Computed values

We ran r²SCAN+rVV10 on PbCa$_3$Se$_4$ in I4/mmm and found that its bulk modulus is 54 GPa.
When Ga$_3$Ir$_2$ in Pbcn is calculated with r²SCAN, the bulk modulus is 171 GPa.
When PtMnO$_4$ in P2$_1$2$_1$2 is calculated with r²SCAN+U, the bulk modulus is 228 GPa.
We ran r²SCAN on Tm10AsS11 in C2/m and found that its bulk modulus is 76 GPa.
We ran r²SCAN on Cs2Bi2V2MoO12 in Cc and found that its bulk modulus is 33 GPa.
We ran r²SCAN+rVV10 on OsTa$_4$Sb$_4$ in I4/m and found that its bulk modulus is 89 GPa.
When Lu3BiSb2 in P-3m1 is calculated with r²SCAN, the bulk modulus is 65 GPa.
We ran r²SCAN on Zr2N in P-3m1 and found that its bulk modulus is 159 GPa.
When In$_{11}$Co$_4$Mn in P2/m is calculated with r²SCAN, the bulk modulus is 82 GPa.
When Ni2SiO4 in Fd-3m is calculated with r²SCAN+U+rVV10, the bulk modulus is 230 GPa. Experiment gives it a bulk modulus of 214 GPa (spinel (γ), 298 K, isothermal, K0' set to 4.0, X-ray diffraction).
We ran r²SCAN+U on CrTiO3 in Cc and found that its bulk modulus is 211 GPa.
We ran r²SCAN+rVV10 on Rb3LiAg2Si3Te9 in P213 and found that its bulk modulus is 11 GPa.
We ran r²SCAN+U on V$_3$Nb$_6$O$_{11}$ in C2/m and found that its bulk modulus is 178 GPa.
We ran r²SCAN+rVV10 on TiTeS in P3m1 and found that its bulk modulus is 33 GPa.
We ran r²SCAN on Na2TaWO6 in R-3 and found that its bulk modulus is 147 GPa.
We ran r²SCAN on AlTaOs$_2$ in Fm-3m and found that its bulk modulus is 291 GPa.
When AgMgTmSb$_2$ in P3m1 is calculated with r²SCAN+rVV10, the bulk modulus is 63 GPa.
When FeSbTe in P21/c is calculated with r²SCAN, the bulk modulus is 72 GPa.
When AgBa$_2$P in Fm-3m is calculated with r²SCAN+rVV10, the bulk modulus is 39 GPa.
When NaSi$_2$ in P-3m1 is calculated with r²SCAN, the bulk modulus is 45 GPa.
We ran r²SCAN on PtLi$_2$Si in F-43m and found that its bulk modulus is 110 GPa.
We ran r²SCAN on Au$_3$Pt in R-3m and found that its bulk modulus is 181 GPa.
When NaFe3(SO4)2(OH)6 in C2 is calculated with r²SCAN+U, the bulk modulus is 60 GPa.
When SnAl$_2$Si$_2$O$_8$ in C2/c is calculated with r²SCAN, the bulk modulus is 74 GPa.